Calculated properties

PBEsol+SOC predicts that SrCu3 (R-3m) has a theoretical band gap of 0.0 eV.

HSE06+D3 gives C3S2 (Cmce) (+1.5% shear strain between [100] and [010]) a theoretical band gap of 2.9 eV.

optB88-vdW predicts that monoclinic hafnium zirconium titanium selenide Hf$_2$ZrTiSe$_8$ (P2) (biaxial ε$_∥$ = -0.8%, (100) plane) (remark: doubtful: the gap is so narrow that the bands may be crossed or inverted) has a theoretical band gap of 0.1 eV.

hybrid DFT (HSE06) predicts that rock-salt TbTe (biaxial ε$_∥$ = +1%, (110) plane) has a theoretical band gap of 0.0 eV.